PdCu5Sn2 (space group Pmm2)
functional: mBEEF
remark: doubtful: it includes the strain energy of another functional's geometry
formation energy: -0.14 eV per atom

SnCdS2 (space group P-3m1)
functional: PET-OMat-S (machine-learned potential)
bulk modulus: 61 GPa

cubic NbRuFeIn (space group F-43m), biaxially strained by -1.5% in the (001) plane
functional: r2SCAN meta-GGA
density: 10.18 g/cm^3
mean nearest-neighbour (NN) spacing: 2.684 angstrom
shortest bond length from In to its first coordination sphere: 2.684 angstrom
maximum distance from In to its first-shell neighbors: 2.684 angstrom
lattice strain perpendicular to the (001) planes: 1.386 %

Ni2Co3Pd2 (space group C2/m)
functional: MACE-MPA-0 (machine-learned potential)
remark: without LO-TO splitting
highest optical phonon frequency at Γ: 224 cm⁻¹

rhombohedral VSe2 (space group R3m), keeping the TaSe2 lattice
functional: rev-vdW-DF2
electronic DOS in a window of about ±0.2 eV centered on the Fermi energy: 0.557 states/eV per atom
degree of spin polarisation around EF: -21.70 %
maximum local spin moment: 0.901 μ_B

triclinic C22H12N2O2S (space group P-1), under 1 GPa pressure
functional: HSE06+D3(BJ)
computed smallest direct gap: 1.393 eV

FeSi (space group Pm-3m)
functional: DFT-LDA
average volume per atom: 10.0 Å3/atom

orthorhombic LaScAl2O6 (space group Imm2), biaxially strained by -1.6% in the (001) plane
functional: r2SCAN meta-GGA
conduction-band effective mass: 1.66 m₀

monoclinic Ca2Nb2O7 (space group C2/m), biaxially strained by +2% in the (001) plane
functional: r2SCAN meta-GGA
computed smallest direct gap: 4.715 eV

Hf4C2AsS (space group P-6m2)
functional: DFT-LDA
electronic DOS in a window of about ±0.2 eV centered on the Fermi energy: 0.347 states/eV per atom

tetragonal La5Ag4Cd (space group P4/mmm), (001) in-plane biaxial strain of +2%, no out-of-plane cell relaxation
functional: v2-sregTM
electronic DOS in a window of about ±0.2 eV centered on the Fermi energy: 1.220 states/eV per atom

trigonal PbSnSeTe (space group P3m1)
functional: r2SCAN+rVV10
computed band gap: 0.00 eV